Computed values

compound	space group	case	theory	remark	result
Cu	Fm-3m, cubic	vacancy-mediated migration of calcium, on Cu's site, paired with a vacancy of Cu	optB86b-vdW on r²SCAN geometries	not checked against measurements	migration barrier in all three dimensions 0.83 eV; E_saddle,max (solute hops) − E_min (solute–vacancy pair) 0.83 eV; impurity–vacancy binding energy (positive if attractive) 0.67 eV
amorphous In-Ga-Zn-O (In:Ga:Zn = 2:1:2)	-	H atom (neighbours Zn at 1.57 Å (which has 3 O), Zn at 1.74 Å (3 O); nearest O at 2.23 and 2.72 Å) at an O vacancy with one H 3.2 Å away (charge -1; as H on metal; the missing O was bonded to 1 In, 1 Ga and 2 Zn; the metals nearest to the vacant site are Ga at 1.5 Å, In at 1.9 Å, Zn at 2.2 Å, In at 3.0 Å and In at 3.6 Å)	LAK on r²SCAN geometries	such values missed their lab check, which had only other elements; a learned potential made the glass; metals trap two of the electrons, and in HSE06 such forms are almost never as stable as charge +1	²H quadrupole coupling constant C_Q 0.068 MHz; electric field gradient asymmetry parameter 0.58
4H-SiC	P63mc, hexagonal	oxygen at an interstitial site complexed with scandium replacing silicon, in its lowest form at each charge	DFT-HSE06	the spin is unsure; not checked against measurements	donor level (+1/0) above Ev 0.31 eV; dε(+1/0)/dP, referenced to the VBM 6 meV/GPa; pressure coefficient of the (+1/0) transition level relative to the conduction band, as depth below the CBM -4 meV/GPa
OH-terminated amorphous InGaZnO4 (6.9 OH nm⁻²)	-	band of the scissor of SiH2 bonded to two O (mixed with the Si-O stretch of O bonded to Ga and Si; one mode per cell) at the reacting site after the step O-SiH3* + H2O → O-SiH2(OH)* + H2 (earlier: SiH3(NiPr2) binds at O-H and loses NiPr2 as HNiPr2), 1.2 nm² cell	rev-vdW-DF2	not checked against measurements; one small patch, and a learned potential made the glass; the product may have lower forms	out-of-plane IR intensity per cell 6.8 km/mol
monoclinic HfO2	P21/c, monoclinic	lithium at an interstitial site complexed with magnesium replacing hafnium, charge 0, spin 1/2, about C1 symmetry, nucleus: Li with 5 O at 1.85 to 2.18 Å, 1 Mg at 2.35 Å and 2 Hf at 2.74 to 2.78 Å, part of the defect, 2.18 Å from the atom with the most spin	DD-PBE0 on HSE06 geometries	this charge is never the stable one	⁷Li isotropic hyperfine coupling constant -3.48 MHz; dipolar HFCC A_dip of ⁷Li (A∥ = A_iso + 2A_dip) 2.51 MHz; ⁷Li quadrupolar coupling constant CQ 0.12 MHz; spin density integrated over the atom's Voronoi cell 0.001 electrons
non-crystalline Hf2Si2O5N2	-	reaction Si-O + NH3 → Si-NH2 + H-O of one molecule with one Si-O bond, at one 1.59 Å bond picked as typical, with the attacked Si bonded to 4 O, and the leaving O to 1 Si and 1 Hf at an angle of 129° to the bond	PBE0-D3(BJ) on r²SCAN+rVV10 geometries	not checked against measurements; a learned potential made the glass; other bonds change too; the search is unsure in glasses with a metal	energy of the unreacted molecule adjacent to the bond vs. the isolated molecule and guest-free glass 1.35 eV
breaking of the Ge-Se bond in a cluster model of GeSe, GeH2(OH)-SeGeH3, on reaction with OH⁻ in the aqueous phase	-	3 further explicit waters, etchant at 1 mol/L, direct path with no adduct	ωB97M-V/C-PCM//B3LYP-D4	this method missed its lab check; the change with temperature is unreliable	per-bond log10 TST rate (rate in s⁻¹) for 1 M etchant at T = 80 °C 6.7
In-O bond breaking in In(OH)2(H2O)-OSn(OH)3 by aqueous OH⁻, as a cluster model of an oxide of In, Ga, Zn or Sn (IGZO, ITO and the like)	-	3 further explicit waters, etchant at 1 mol/L, hydrolysis	LC-ωPBE-D3(BJ)/SMD//B3LYP-D4	this method missed its lab check; includes the metal's uptake of water; the metal may hold too few waters; forms with a further bridge, which can be much lower, were left out	ΔG(TS) relative to separated reactants (In–O bond breaking, H transfer, 25 °C) -82.6 kJ/mol